First-principles data

MnCoGa (space group I4mm), (110) surface, 8.3 Å film by r2SCAN => E$_{vac}$ − E$_{F}$ 4.6 eV
RuCoCu$_{2}$ (space group P4/mmm, tetragonal), (110)-oriented surface, slab thickness = 8.8 Å by HSE06 (remark: doubtful) => E$_{vac}$ − E$_{F}$ 4.4 eV
CrAl$_{12}$ (space group Im$\bar{3}$, cubic), (001)-oriented surface, slab thickness = 3.7 Å by rMS-RPBEl => E$_{vac}$ − E$_{F}$ 3.9 eV
Ti$_{3}$Ni$_{2}$ (space group P4/mmm, tetragonal), (110)-oriented surface, slab thickness = 8.4 Å by AM05 => E$_{vac}$ − E$_{F}$ 3.4 eV
SiBiTe$_{3}$, Sn$_{Bi}$ in a sheet, 25% Sn-doped by v2-sregTM => E$_{vac}$ − E$_{F}$ 5.0 eV
Sc$_{4}$RuCo (space group I422, tetragonal), (100)-oriented surface, slab thickness = 6.3 Å by HSE06 => E$_{vac}$ − E$_{F}$ 2.7 eV
IrRh$_{2}$In$_{4}$, (10-11) film, thickness: approx. 8 Å, indexing: ordered cell by LDA => E$_{vac}$ − E$_{F}$ 4.4 eV
LaZnAsN (space group R3m), (11-20) surface, 7.9 Å film by r2SCAN+SOC => E$_{vac}$ − E$_{F}$ 4.0 eV
ScTiCo$_{2}$, (110) film, about 8 Å thick, with lutetium in place of the outermost scandium by r2SCAN => E$_{vac}$ − E$_{F}$ 3.8 eV
MnP-type PdSn, (110)-oriented surface, slab thickness = 8.3 Å by HSE06 => E$_{vac}$ − E$_{F}$ 4.4 eV
ThPt2 (space group I4/mmm), (001) surface, 7.2 Å film by HSE06 (remark: doubtful) => E$_{vac}$ − E$_{F}$ 3.6 eV
Sc$_{5}$BiSe$_{4}$ (space group Immm, orthorhombic), (001)-oriented surface, slab thickness = 9.7 Å by BEEF-vdW => E$_{vac}$ − E$_{F}$ 3.4 eV
CuAl$_{3}$ (space group R$\bar{3}$m, rhombohedral), (11$\bar{2}$0)-oriented surface, slab thickness = 7.0 Å by HSE06 => E$_{vac}$ − E$_{F}$ 4.2 eV
Pd$_{2}$NiAu (space group R$\bar{3}$m, rhombohedral), (10$\bar{1}$0)-oriented surface, slab thickness = 4.0 Å by HISS => E$_{vac}$ − E$_{F}$ 4.9 eV
TiNi$_{5}$, (010) film, about 10 Å thick, with copper in place of the outermost nickel by optB86b-vdW => E$_{vac}$ − E$_{F}$ 4.7 eV
YNi$_{4}$Sn$_{6}$ (space group I$\bar{4}$2m, tetragonal), (001)-oriented surface, slab thickness = 4.6 Å by r2SCAN => E$_{vac}$ − E$_{F}$ 4.4 eV
TaVWSi$_{6}$ (space group Fmm2, orthorhombic), (010)-oriented surface, slab thickness = 7.9 Å by r2SCAN+D3(BJ)-ATM => E$_{vac}$ − E$_{F}$ 4.3 eV
MnNi5, (10-10) film, about 7 Å thick ({11-20} on the underlying hexagonal axes) by HISS (remark: doubtful) => E$_{vac}$ − E$_{F}$ 4.0 eV
Cs$_{2}$TaI$_{6}$ (space group Fm$\bar{3}$m, cubic), (111)-oriented surface, slab thickness = 13.1 Å by r2SCAN => E$_{vac}$ − E$_{F}$ 3.8 eV
Ba$_{2}$Pt$_{6}$AlP (space group R$\bar{3}$m, rhombohedral), (11$\bar{2}$0)-oriented surface, slab thickness = 6.5 Å by r2SCAN => E$_{vac}$ − E$_{F}$ 4.3 eV
Hf$_{6}$InN (space group R$\bar{3}$, rhombohedral), (11$\bar{2}$0)-oriented surface, slab thickness = 4.2 Å by r2SCAN+SOC => E$_{vac}$ − E$_{F}$ 3.6 eV
Nb$_{2}$TiSe$_{6}$, sheet by r2SCAN+rVV10 => E$_{vac}$ − E$_{F}$ 5.2 eV
NbBSe (space group R-3m), sheet, 2 layers by rev-vdW-DF2 (remark: doubtful) => E$_{vac}$ − E$_{F}$ 5.2 eV
V$_{5}$MoMn$_{4}$ (space group P4/mmm, tetragonal), (101)-oriented surface, slab thickness = 8.5 Å by HSE06 => E$_{vac}$ − E$_{F}$ 4.0 eV
CaPdPtGe$_{2}$ (space group P4/nmm, tetragonal), (100)-oriented surface, slab thickness = 8.6 Å by PBEsol => E$_{vac}$ − E$_{F}$ 4.1 eV
Hf$_{3}$Ti$_{3}$GeSi$_{2}$ (space group P$\bar{6}$2m, hexagonal), (10$\bar{1}$0)-oriented surface, slab thickness = 12.1 Å by PBEsol => E$_{vac}$ − E$_{F}$ 3.9 eV
ordered Hf$_{0.5}$Zr$_{0.5}$N (space group C2/m, monoclinic), (010)-oriented surface, slab thickness = 7.9 Å by r2SCAN+rVV10 => E$_{vac}$ − E$_{F}$ 4.1 eV
Hf$_{2}$Mo$_{3}$Ge$_{4}$ (space group P2$_{1}$/c, monoclinic), (010)-oriented surface, slab thickness = 10.2 Å by HSE06 => E$_{vac}$ − E$_{F}$ 3.8 eV
Hf2PdCu (space group P4/mmm), (110) surface, 9.2 Å film by SCAN+rVV10 => E$_{vac}$ − E$_{F}$ 4.2 eV
TaRh$_{3}$ (space group P6$_{3}$/mmc, hexagonal), (0001)-oriented surface, slab thickness = 8.8 Å by HSE06 => E$_{vac}$ − E$_{F}$ 4.7 eV
YZrCu2Ga2 (space group P-6m2), (11-20) surface, 8.5 Å film by vdW-DF2 => E$_{vac}$ − E$_{F}$ 4.3 eV
CoPt$_{2}$ (space group I4$_{1}$/amd, tetragonal), (001)-oriented surface, slab thickness = 11.4 Å by r2SCAN+rVV10 => E$_{vac}$ − E$_{F}$ 5.2 eV